Simulation summary

Sc3InAl4N8 (Cm), tin on the aluminum site (site 4 of 4), substituted fraction x = 1/8 by HLE17 -> calculated largest spacing between adjacent energy levels near the Fermi level 1.727 eV, calculated gap between the highest occupied and lowest unoccupied levels 0.000 eV
Rb2PuO2Cl4 (C2/m), nitrogen on the oxygen site, N doping level: 12.5% by r²SCAN0 (remark: doubtful) -> calculated largest spacing between adjacent energy levels near the Fermi level 3.214 eV, calculated gap between the highest occupied and lowest unoccupied levels 3.214 eV
Mg3ZnO4 (P4/nmm) by HSE06 -> calculated largest spacing between adjacent energy levels near the Fermi level 4.482 eV, calculated gap between the highest occupied and lowest unoccupied levels 4.482 eV
Ga5AlN6 (Pmm2), neutral fluorine at an interstitial site, 48-atom supercell by GGA-PBEsol -> calculated largest spacing between adjacent energy levels near the Fermi level 2.044 eV, calculated gap between the highest occupied and lowest unoccupied levels 0.000 eV
K6Fe2O5 (Cm) by B1WC -> calculated largest spacing between adjacent energy levels near the Fermi level 2.702 eV, calculated gap between the highest occupied and lowest unoccupied levels 2.702 eV, largest single-site spin moment (m_max) 3.473 μB
CdBi2PbO6 (R3), H substituting for O (site 1 of 2), 1 in 24 by r²SCAN (remark: doubtful) -> calculated largest spacing between adjacent energy levels near the Fermi level 0.798 eV
CuBC4N4 (P-43m), Sn substituting for B, 1 in 4 by HSE06 -> calculated largest spacing between adjacent energy levels near the Fermi level 3.674 eV, calculated gap between the highest occupied and lowest unoccupied levels 0.232 eV, net magnetic moment of the simulation cell (spin only) 1 μB, largest single-site spin moment (m_max) 0.139 μB
KGeH3 (P2_1/m), antimony on the germanium site, substituted fraction x = 1/6 by HSE03 -> calculated largest spacing between adjacent energy levels near the Fermi level 1.688 eV, calculated gap between the highest occupied and lowest unoccupied levels 0.640 eV, net magnetic moment of the simulation cell (spin only) 1 μB, largest single-site spin moment (m_max) 0.195 μB